{"formula": "tetragonal AlTiTaO6", "sg": "P4_2nm", "xc": "hybrid DFT (HSE06)", "calculated band gap [eV]": 3.67}
{"formula": "orthorhombic SmMnO3", "xc": "DFT (r2SCAN)", "remark": "4f levels left out", "calculated band gap [eV]": 0.90}
{"formula": "PrVO3", "sg": "Pnma", "xc": "hybrid DFT (HSE06)", "remark": "4f levels left out", "calculated band gap [eV]": 2.78}
{"formula": "orthorhombic BaLaAgS3", "sg": "Pnma", "xc": "G0W0 with spin-orbit coupling", "calculated band gap [eV]": 2.98}
{"formula": "trigonal Sr5Bi2Te2S6", "sg": "P-3m1", "xc": "hybrid DFT (HSE06)", "calculated band gap [eV]": 1.60}
{"formula": "tetragonal ordered Cd0.5Zn0.5Te", "sg": "I-42d", "xc": "hybrid DFT (HSE06)", "calculated band gap [eV]": 1.88}
{"formula": "monoclinic Ca3SiBr2", "sg": "C2/m", "xc": "hybrid DFT (HSE06)", "calculated band gap [eV]": 1.04}
{"formula": "trigonal NaMgRhH6", "sg": "P-31c", "xc": "DFT (r2SCAN)", "calculated band gap [eV]": 3.80}
{"formula": "trigonal InSiTe3", "sg": "P-31m", "xc": "r²SCAN+rVV10", "calculated band gap [eV]": 0.65}
{"formula": "monoclinic Nd2PdAu2", "sg": "C2/m", "xc": "hybrid DFT (HSE06)", "remark": "4f levels left out", "calculated band gap [eV]": 0.00}
{"formula": "triclinic Na2H4Te2O7", "sg": "P-1", "xc": "hybrid DFT (HSE06)", "calculated band gap [eV]": 5.02}
{"formula": "olivine-type CaYGaO4", "sg": "Pnma", "xc": "HSE06 with spin-orbit coupling", "calculated band gap [eV]": 5.35}
{"formula": "orthorhombic RbSm2Ag3Se5", "sg": "Cmcm", "xc": "r²SCAN+rVV10", "remark": "4f levels left out", "calculated band gap [eV]": 1.49}
{"formula": "orthorhombic CoAlF5", "sg": "Immm", "xc": "PBE0", "calculated band gap [eV]": 6.01}
{"formula": "tetragonal Sr2GaTaO6", "sg": "I4/m", "xc": "DD-r²SCANH with spin-orbit coupling", "calculated band gap [eV]": 6.61}
{"formula": "In3VO6", "sg": "R-3", "xc": "hybrid DFT (HSE06)", "calculated band gap [eV]": 1.76}
{"formula": "monoclinic NaAsTe2", "sg": "C2", "xc": "r²SCAN+rVV10", "calculated band gap [eV]": 0.66}
{"formula": "cubic BaPo", "sg": "Fm-3m", "xc": "DFT (r2SCAN)", "calculated band gap [eV]": 1.83}
{"formula": "orthorhombic ordered Cd0.2Zn0.8Se0.8S0.2", "sg": "Imm2", "xc": "G0W0 with spin-orbit coupling", "calculated band gap [eV]": 2.53}
{"formula": "spinel Co2SiO4", "xc": "hybrid DFT (HSE06)", "calculated band gap [eV]": 3.62}
{"formula": "RbYTe2", "sg": "P63/mmc", "xc": "hybrid DFT (HSE06)", "calculated band gap [eV]": 2.09}
{"formula": "rhombohedral Sr2BN2Br", "sg": "R-3m", "xc": "DD-RSH-CAM with spin-orbit coupling", "calculated band gap [eV]": 4.85}
{"formula": "tetragonal Pd15PtCd4", "sg": "P4/mmm", "xc": "DFT (r2SCAN)", "calculated band gap [eV]": 0.00}
{"formula": "Bi2O2S", "sg": "Pnnm", "xc": "DFT (r2SCAN)", "calculated band gap [eV]": 1.23}
{"formula": "monoclinic ordered CuGaTe1.5S0.5", "sg": "C2", "xc": "DD-RSH-CAM with spin-orbit coupling", "calculated band gap [eV]": 1.58}
{"formula": "CuSbTe", "sg": "Pbcn", "xc": "DFT (r2SCAN)", "calculated band gap [eV]": 0.12}
{"formula": "orthorhombic GaO", "sg": "Imm2", "xc": "hybrid DFT (HSE06)", "calculated band gap [eV]": 2.82}
{"formula": "monoclinic CsNbSBr4", "sg": "C2", "xc": "r²SCAN+rVV10", "calculated band gap [eV]": 1.97}
{"formula": "monoclinic BeGeAsP", "sg": "Cc", "xc": "r²SCAN+rVV10", "calculated band gap [eV]": 0.93}
{"formula": "TbCoGa4Ge", "sg": "P4/mmm", "xc": "DFT (r2SCAN)", "remark": "4f levels left out", "calculated band gap [eV]": 0.00}
{"formula": "rhombohedral In2S3", "sg": "R-3c", "xc": "GW (G₀W₀@r²SCAN)", "calculated band gap [eV]": 1.52, "experiment": "In2S3 (β, I41/amd): band gap = 2.0 eV"}
{"formula": "cubic FeCo", "sg": "Fd-3m", "xc": "DFT (r2SCAN)", "calculated band gap [eV]": 0.00, "experiment": "FeCo (phase not stated): band gap = 0 eV (metallic, no gap)"}